GFN1-xTB (tight binding) predicts that 2H-Si$_{0.5}$Ge$_{0.5}$ has a shear modulus (VRH average) of 37.97 GPa, a Hill Young's modulus E$_H$ of 97.61 GPa and a relative energy vs. the P3m1 polymorph of -4.57 meV atom⁻¹. DFT-PBEsol predicts that ordered Hf$_{0.5}$Zr$_{0.5}$GeO$_4$ in I-4, #82 has a shear modulus (VRH average) of 93.65 GPa, a Hill Young's modulus E$_H$ of 247.0 GPa, an elastic constant C$_{11}$ of 415.2 GPa, an elastic constant C$_{12}$ of 175.7 GPa and an elastic constant C$_{13}$ of 138.6 GPa.